Simulation summary

optB88-vdW//r²SCAN+rVV10 predicts that the reaction PhCOOH → C7H5O2* + H* (by C-H scission; PhCOOH = benzoic acid) on bare W(110) (1.13 nm² cell) (remark: r2SCAN+rVV10 missed its lab check on barriers) has an activation barrier relative to the adsorbed state of 0.97 eV and a TS energy relative to separated reactants of -2.45 eV. r²SCAN+rVV10 gives Ta(NMe2)5 adsorbed on bare monoclinic HfO2(-111) (non-dissociative adsorption, θ = 0.76 nm⁻²) (remark: partly dissociated, with a bond stretched by over 18%) a Bader charge on the adsorbate (net, positive for electron loss) of 0.01 e and a vacuum-level change caused by the adsorbate of -1.02 eV. RPBE on r²SCAN+rVV10 geometries gives an MFM capacitor at 0 V (ferroelectric: tetragonal P4mm PbTiO<sub>3</sub> (001), both electrodes: Pd (001)) (17 cation planes thick, ending in PbO, fcc Pd strained to fit the film, abrupt single-domain model) (remark: the same calculation in r2SCAN+rVV10 missed its lab check; includes any change in the interface's bonding) an n-type SBH difference between polarization states (away from minus toward the electrode) of 0.73 eV. r²SCAN-D4/SMD//B3LYP-D4 with 12 explicit outer waters predicts that the aqueous equilibrium [Co(H2O)6]³⁺ + C2H4O7P2⁴⁻ ⇌ [Co(C2H4O7P2)(H2O)3]⁻ + 3 H2O (ligand, in any protonation state: 1-hydroxyethane-1,1-diphosphonate) (remark: the same calculation in ωB97M-V/SMD missed its lab check; the method's mean absolute error on like measurements is 1.9 log units; a ligand is largely a radical, so the oxidation state is only formal) has a log stability constant (log₁₀ K) at 25 °C of 20.6. scalar-relativistic ωB97M-V gives a pair of neutral Li and Fe atoms in vacuum (lowest-lying state found, central collision (b = 0), energy in the centre-of-mass frame) (remark: not checked against measurements) a distance of closest approach r<sub>0</sub> at E = 1000 eV of 0.2593 Å and a distance of closest approach r<sub>0</sub> at E = 3000 eV of 0.1491 Å. LAK on r²SCAN geometries predicts that a Zn atom (bonded to 5 O; 3.57 Å from the defect) at interstitial H (charge +1; as a hydroxyl; nearest metals Zn at 2.3 Å, Zn at 2.4 Å, Ga at 2.5 Å, Zn at 2.5 Å and Zn at 2.6 Å) in amorphous ternary oxide containing gallium and zinc in a mole ratio of 1 to 2 (remark: such values missed their lab check; a learned potential made the glass; the sign means little, as η is near 1) has an electric quadrupole interaction constant C_Q(⁶⁷Zn) of 12.0 MHz. RPBE//r²SCAN+rVV10 predicts that Br/Au(100) with 5.9 Br atoms nm⁻² adsorbed on the originally clean surface (1.34 nm² slab cell) (remark: r2SCAN+rVV10 missed its lab check on level shifts) has a Φ of 5.59 eV and a shift in work function (ΔΦ) caused by the surface modification of 0.74 eV. HSE06 on r²SCAN geometries gives an O atom (of a hydroxyl; neighbours Ga at 1.91 Å (which has 4 O), In at 2.24 Å (6 O); H at 0.969 Å; 0.97 Å from the defect) at interstitial H (charge -1; as a hydroxyl; nearest metals Ga at 2.4 Å, In at 2.6 Å, In at 2.7 Å, In at 2.8 Å and In at 3.2 Å) in a-InGaZnO (In:Ga:Zn = 4:1:1) (remark: such values missed their lab check; a learned potential made the glass; metals trap two of the electrons, and in HSE06 such forms are almost never as stable as charge +1; includes a lasting rearrangement of the glass; the sign means little, as η is near 1) a C_Q(¹⁷O) of -6.88 MHz and an EFG asymmetry parameter η of 0.93. r²SCAN predicts that an O vacancy near the interface of amorphous Al2O3 on β-Ga2O3(-201) (1.1 Å into the amorphous Al2O3 from interface 1, total charge +1, reaction: H in the O vacancy → the vacancy + H on a nearby anion) (remark: one path at one site in one model; not checked against measurements) has an E<sub>a</sub> (forward) of 2.19 eV. LDA predicts that Sr-site-substituted SrTiO<sub>3</sub> in the perovskite structure (4 Ba per 8 f.u.) (one quasi-random cell, (001) film at -3% biaxial strain, space group P42mc, pseudocubic axes a ≤ b) (remark: not checked against measurements; for one orientation of the dopants; omits the quantum motion that keeps real SrTiO3 non-polar; includes local shifts around the defects) has an average a-axis polar displacement of titanium atoms of 0.000 Å, a mean Ti polar displacement ⟨u<sub>b</sub>⟩ of 0.000 Å and a mean Ti polar displacement along the c axis of 0.211 Å. r²SCAN gives the (111) coherent twin boundary in AlSb (F-43m, cubic) (rotation twin, with 10×10²⁰ conduction electrons per cubic centimetre) an expansion normal to the fault plane of 0.00 Å. r²SCAN+rVV10 predicts that the band of the antisymmetric N-H stretch of weakly hydrogen-bonded NH2 bonded to Si (4 modes per cell) at the reacting site after the step N-H* + MoF6 → N-MoF5* + HF on β-phase Si<sub>3</sub>N<sub>4</sub> (0001) surface with areal densities of 6.0 NH<sub>2</sub>/nm² and 6.0 NH/nm² (1.5 nm² per periodic cell) (remark: such values missed their lab check in r2SCAN+rVV10; the product may have lower forms) has a harmonic wavenumber of the lowest mode in the band of 3586 1/cm and a harmonic wavenumber of the highest mode in the band of 3634 1/cm. r²SCAN with a full core hole predicts that an O atom (neighbours Zn at 1.94 Å (which has 4 O), Zn at 2.02 Å (5 O), Zn at 2.03 Å (4 O), Zn at 2.07 Å (4 O)) in amorphous ternary oxide containing indium and zinc in a mole ratio of 1 to 3 (defect-free, melt-quenched sample 2, broadened by 1 eV, energy scale aligned to the experimental peak of ZnO) (remark: such values missed their lab check; a learned potential made the glass) has an O K-edge onset energy (σ = 0.25 Mb) of 532.11 eV, a normalized first moment of the O K-edge XAS spectrum over 528–548 eV of 538.59 eV, a position of the 1st of 3 absorption peaks at the O K edge of 534.0 eV, a photon energy of O K-edge absorption peak 2 of 3 of 542.3 eV and an energy position of peak 3 of 3 in the O K-edge absorption spectrum of 546.9 eV. HSE predicts that interstitial Sn in AlN (in the lowest-lying minimum on its diffusion path) (remark: depends on the cell's size; a rival form or path lies close; not checked against measurements) has a lowest eigenvalue of the elastic dipole tensor in charge state 0 (positive for lattice expansion) of 31.1 eV, an intermediate principal elastic dipole component, charge 0 (sign convention: positive = expansive) of 37.2 eV and a highest principal component of the elastic dipole tensor, P<sub>max</sub> (charge state 0, positive for expansion of the host) of 42.0 eV. transition-state theory on HSE06//r²SCAN+rVV10 with r²SCAN+rVV10's prefactor gives an In adatom on bare InP(110) (remark: the same calculation in r2SCAN+rVV10 missed its lab check on barriers) a rate constant k<sub>hop</sub>(25 °C) per path, second easiest direction of 41000 s⁻¹, a rate constant k<sub>hop</sub>(100 °C) per path, second easiest direction of 1.4e+06 s⁻¹, a rate constant k<sub>hop</sub>(250 °C) per path, second easiest direction of 7.4e+07 s⁻¹ and a rate constant k<sub>hop</sub>(400 °C) per path, second easiest direction of 6.8e+08 s⁻¹. GGA-PBEsol predicts that Al segregant at the coincidence interface between Rh(111) and β-Si<sub>3</sub>N<sub>4</sub>(0001) (one solute per 1.56 nm² of interface, lattice-matched at 25:3 surface cells with a 30° twist, mismatch strain of 2% and 2% taken up by Si<sub>3</sub>N<sub>4</sub>) (remark: not checked against measurements; an idealized interface, with no sites tried inside the Si3N4) has a solute segregation energy to the lowest-energy site from a substitutional site in bulk Rh (negative if bound) of -0.34 eV. RPBE//rev-vdW-DF2 gives an adlayer of Me-amd on Ni/Si-terminated NiSi(010) (axes b < a < c) (1.73 nm² cell, Me-amd: N,N'-dimethylacetamidinate) (remark: not checked against measurements; a forced packing, past saturation) an average formation energy per adsorbate at a coverage of 4.0 nm⁻², relative to gas-phase CH<sub>4</sub>, NH<sub>3</sub> and H<sub>2</sub> of 5.93 eV. r²SCAN-D4//ωB97X-D3(BJ) predicts that the gas-phase DEA reaction BF<sub>2</sub>Cl + e⁻ → BFCl⁻ + F (remark: not checked against measurements) has a thermochemical threshold E<sub>th</sub>(0 K) of 5.93 eV. ωB97M-V//ωB97X-D3(BJ) gives IrBr(CO)<sub>2</sub> → Ir(CO)<sub>2</sub> + Br (gas phase) (remark: not checked against measurements; includes a large, rough spin-orbit shift) a dissociation energy at 0 K of 3.17 eV. r²SCAN gives ZrO<sub>2</sub>:Si,Sn (6.25 and 6.25 cat%, respectively) in the monoclinic P21/c phase (σ = 0, single SQS configuration, Zr<sub>28</sub>Si<sub>2</sub>Sn<sub>2</sub>O<sub>64</sub>) (remark: not checked against measurements; the monoclinic phase is strongly distorted; a more distorted form of the stress-free monoclinic phase is lower) a calculated bandgap energy (counting any defect levels) of 4.16 eV. ωB97M-V/SMD//B3LYP-D4 with no outer waters predicts that YF<sub>5</sub>(H<sub>2</sub>O)²⁻ (aq) (singlet state, octahedral geometry) has an Y partial atomic charge (IAO) of 1.41 e, a mean IAO partial charge on the F ligands of -0.71 e, a q<sub>IAO</sub>(H2O ligand) of 0.13 e and a highest IAO charge on any H atom of 0.428 e. r²SCAN+rVV10 predicts that Ga-Y co-doped wurtzite AlN with 8.33% Ga and 8.33% Y on the cation sites (σ = 0, single SQS configuration, Al<sub>40</sub>Ga<sub>4</sub>Y<sub>4</sub>N<sub>48</sub>) has a volume per cation site of 21.95 Å³, a c/a ratio of 1.595 and an average internal parameter u of 0.3829. r²SCAN with HSE06 band edges gives La at the Si position in 4H-SiC (site 2a, first shell 4 × C at 1.88 Å on average, in the dopant's best-case growth limit, with La at -1.03 eV and Si at -0.58 eV versus their elemental reference phases) (remark: not converged with the cell's size; not checked against measurements) an E<sub>f</sub>(q = +2, E<sub>F</sub> = E<sub>VBM</sub>) of 5.24 eV, an E<sub>f</sub>(q = +1, E<sub>F</sub> = E<sub>VBM</sub>) of 5.57 eV, an E<sub>f</sub>(q = 0, E<sub>F</sub> = E<sub>VBM</sub>) of 6.32 eV, an E<sub>f</sub>(q = -1, E<sub>F</sub> = E<sub>VBM</sub>) of 7.62 eV and a formation energy with the Fermi level at midgap of 6.05 eV. GGA-PBEsol predicts that Zn-Si co-doped wurtzite Al<sub>0.75</sub>Sc<sub>0.25</sub>N with 2.08% Zn and 2.08% Si on the cation sites (zero stress, single Al<sub>34</sub>Sc<sub>12</sub>SiZnN<sub>48</sub> SQS, homogeneous polarization switching via the nonpolar h-BN-like phase) (remark: the same calculation in r2SCAN+rVV10 missed its lab check; real films switch at far lower fields) has an intrinsic E<sub>c</sub> from the steepest slope of the path (forward) of 14.0 MV/cm and a backward-switching intrinsic E<sub>c</sub>, from the steepest gradient of the energy–polarization path of 13.3 MV/cm.